Task: estimate the rev-vdW-DF2 result for a neutral Se-on-Mo antisite in TaMoS3Se [P3m1] (24-atom cell).
Answer: average outward breathing displacement of the defect's nearest neighbours 0.110 Å and maximum host-atom displacement 0.154 Å

Task: estimate the PBE result for a CsCdBr3(10-10) slab [P6_3/mmc, hexagonal] (19.8 Å thin film).
Answer: electron affinity χ 2.71 eV

Task: estimate the PET-OMAD-S+D3(BJ) (machine-learned potential) result for a 2D form of ordered Hf0.75Ti0.25S2 [P-3m1, trigonal] (layer count 2).
Answer: cleavage energy 0.73 J m⁻²

Q: What does HSE06@PBE give for a 2D form of Li4OI2 [I4/mmm, tetragonal] (layer count 2)?
A: The calculated min. direct gap is 5.683 eV.

Q: What does PET-OMAD-S (machine-learned potential) give for Ag5Cl3IBr [Imm2, orthorhombic]?
A: The θ_D from the mean sound velocity is 140.9 K.

Q: What does PBE give for the (110) surface of Fe2CoPd [P4/mmm] (7.8 Å film)?
A: The average nearest-neighbor distance is 2.458 Å, the vertical distance between the film's topmost and bottommost nuclei is 5.902 Å and the separation of the closest pair of atoms is 2.377 Å.

Q: What does PBE give for a MgSiN2(11-20) slab [R3m, rhombohedral] (6.2 Å thin film)?
A: The electron affinity χ is 3.29 eV.

Q: What does LDA give for a TaGeC2(10-10) slab [P6_3mc, hexagonal] (11.3 Å thin film)?
A: The E_vac − E_F is 4.99 eV.

Task: estimate the PET-OMAD-S (machine-learned potential) result for ordered WGe0.5Si1.5 [Amm2, orthorhombic].
Answer: average volume per atom 13.8 Å^3/atom

Q: What does MACE-MPA-0 (machine-learned potential) give for a Rh2Cu(101) slab [I4/mcm, tetragonal] (9.1 Å thin film)?
A: The surface energy σ is 1.51 J m⁻².

Q: What does PET-MAD-S 1.6 (machine-learned potential) give for the (11-20) surface of Zn2SeS [P3m1] (5.8 Å film)?
A: The surface energy σ is 0.46 J m⁻².

Q: What does PBE give for the neutral point defect Cu_i in Si13C3 [Pm, monoclinic] (32-atom cell, Si-rich growth conditions)?
A: The defect formation enthalpy ΔH_f is 0.68 eV.